First-principles data

Q: What does r2SCAN+rVV10 give for a single Zn adatom on suspended single-layer 1H-MoS2 in which one vertical S pair is replaced by O (at the first-order saddle point of the penetration path)?
A: The sheet distortion energy (E_dist) is 6.62 eV.

Q: What does r2SCAN+rVV10 give for one Ru atom on free-standing single-layer h-BN with an SW (55-77) defect (at the first-order saddle point of the penetration path) (remark: the atom heals the defect)?
A: The sheet distortion energy (E_dist) is 0.96 eV.

Task: estimate the r2SCAN+rVV10 result for one Ne atom on free-standing graphene with a four-atom hole (one C and its three neighbours) (at the transition state for passing through).
Answer: E_def(sheet) 0.11 eV

Q: What does r2SCAN+rVV10 give for one Ag atom on free-standing pristine monolayer 1H-WSe2, at 4% biaxial tension (at the first-order saddle point of the penetration path)?
A: The sheet distortion energy (E_dist) is 4.30 eV.

Q: What does r2SCAN+rVV10 give for one Nb atom on free-standing monolayer 1T-PtSe2 with one Pt vacancy (at the transition state for passing through)?
A: The sheet distortion energy (E_dist) is 2.91 eV.